Simulation summary

Calculations on an O vacancy holding one H (charge 0; as H on metal; the missing O was bonded to 1 Ga and 2 Zn; nearest metals Zn at 1.6 Å, Zn at 1.8 Å, Ga at 2.2 Å, Zn at 3.3 Å and Ga at 3.3 Å) in amorphous InGaZnO4 of low density (5.53 g/cm³) with r²SCAN (remark: not checked against measurements; a learned potential made the glass; this form is never the stable one in HSE06) yield a standard deviation of the full EPR spectrum due to In, Ga and H hyperfine splittings of 129.3 mT, a second-moment width √M2 of the full In, Ga and H ESR hyperfine envelope omitting the nucleus with the largest share of M2 of 7.2 mT and a spin participation ratio (as a fraction of a cell of about 170 atoms) of 0.026.

Calculations on an O vacancy with one H 2.7 Å away (charge 0; as H on metal; the missing O was bonded to 1 In and 3 Zn; the metals nearest to the vacant site are Zn at 1.9 Å, Zn at 2.0 Å, In at 2.2 Å, Zn at 2.2 Å and Zn at 3.1 Å) in amorphous multicomponent oxide with In, Ga and Zn cations in a mole ratio of 5:1:6 with r²SCAN (remark: not checked against measurements; a learned potential made the glass; it may ionize in a larger cell; this form is never the stable one in HSE06) yield a standard deviation of the full EPR spectrum due to In, Ga and H hyperfine splittings of 47.0 mT, a second-moment width √M2 of the full In, Ga and H ESR hyperfine envelope omitting the nucleus with the largest share of M2 of 36.8 mT and a spin participation ratio (as a fraction of a cell of about 160 atoms) of 0.123.

With r²SCAN, we obtain for an O vacancy with one H 3.7 Å away (charge 0; as H on metal; the missing O was bonded to 3 Ga; the metals nearest to the vacant site are Ga at 1.7 Å, In at 2.2 Å, In at 2.3 Å, In at 3.0 Å and Ga at 3.4 Å) in amorphous In-Ga-O with In:Ga = 1:2 (remark: not checked against measurements; a learned potential made the glass; this form is never the stable one in HSE06) a standard deviation of the full EPR spectrum due to In, Ga and H hyperfine splittings of 91.1 mT, a second-moment width √M2 of the full In, Ga and H ESR hyperfine envelope omitting the nucleus with the largest share of M2 of 44.4 mT and a spin participation ratio (as a fraction of a cell of about 180 atoms) of 0.041.

With r²SCAN, we obtain for an O vacancy with one H 3.9 Å away (charge 0; as H on metal; the missing O was bonded to 2 Ga and 1 Zn; the metals nearest to the vacant site are Zn at 1.4 Å, Ga at 1.9 Å, Ga at 2.3 Å, Zn at 3.1 Å and Zn at 3.7 Å) in amorphous In-Ga-Zn oxide (In:Ga:Zn = 1:3:2) (remark: not checked against measurements; a learned potential made the glass; this form is never the stable one in HSE06) a standard deviation of the full EPR spectrum due to In, Ga and H hyperfine splittings of 53.6 mT, a second-moment width √M2 of the full In, Ga and H ESR hyperfine envelope omitting the nucleus with the largest share of M2 of 4.1 mT and a spin participation ratio (as a fraction of a cell of about 170 atoms) of 0.044.